DFT results

[r2SCAN+rVV10] non-crystalline SiO2 with 4.1 surface OH groups per square nanometer, reaction O-H* + Ru(EtCp)(dmpd) → O-Ru(EtCp)* + Hdmpd (Ru(EtCp)(dmpd) = (2,4-dimethylpentadienyl)(ethylcyclopentadienyl)ruthenium) at a full inhibitor layer of trimethoxy(propyl)silane (bound by Si(nPr)(OMe)3 + H* → SiC5H13O2* + CH4O; 2.8 per nm²), less one molecule per cell,, slab cell with a surface area of 1.45 nm² (remark: one patch of a glass that a learned potential made; the slab has a lower form): QTAIM charge of the reacting O atom at the transition state = -1.53 e, QTAIM charge of the reacting H atom at the transition state = 0.32 e, QTAIM charge of the reacting Ru atom at the transition state = 0.76 e, QTAIM charge of the reacting C atom at the transition state = -0.18 e